Calculated properties

crystal  symmetry  case  method  remark  result
YVS6  -  two-dimensional (2D) nanosheet  DFT (PBEsol)  not the ground state; doubtful  E_vac − E_F 5.77 eV
Pb2ZrSnO6  R3m, rhombohedral  -  DFT (LDA)  doubtful  d_min(Pb–any atom) 2.428 Å
HfCl3  P-31m, trigonal  -  DFT (LDA)  -  DOS at the Fermi level 0.729 states/eV per atom
zinc-blende AlP  F-43m, cubic  -4.5% uniaxial strain along [110]  GFN1-xTB (tight binding)  -  lowest ω_opt(Γ) (< 0 if imaginary) 371.8 1/cm
PtS2  -  two-dimensional (2D) nanosheet, +1.2% biaxial strain in its plane  HSE06@PBE  -  theoretical band-gap energy 2.52 eV
Hf2ZrSiO8  Cm, monoclinic  at 10 GPa  DFT (PBE)  -  maximum first-shell Si–neighbour separation r_max 1.885 Å; volume change -11.40 %
MgCd2Te3  P3m1, trigonal  -1% biaxial strain in the (0001) plane  DFT (PBEsol)  -  E(ε) − E(0) 1.659 meV/atom; mean in-plane normal stress in the tension-positive convention -0.714 GPa
CdSbS2Br  C2/m, monoclinic  -3% uniaxial strain along [100]  DFT (PBEsol)  -  theoretical smallest valence-to-conduction band gap at the same k-point 1.543 eV
B2Al5P2As5  R3m, rhombohedral  -  GFN1-xTB (tight binding)  -  lowest ω_opt(Γ) (< 0 if imaginary) 14.37 1/cm
CaSn3O4  Cm  -  rev-vdW-DF2  -  V/N 17.2 Å^3/atom
BiSbSeTe2  R3m, rhombohedral  +2.4% biaxial strain in the (0001) plane  PET-OMat-S+D3(BJ) (machine-learned potential)  -  E(ε) − E(0) 7.950 meV/atom; mean in-plane normal stress in the tension-positive convention 1.607 GPa
LuInN2  P3m1  -  DFT (LDA)  doubtful  directionally averaged hole effective mass (harmonic mean) 2.181 m_0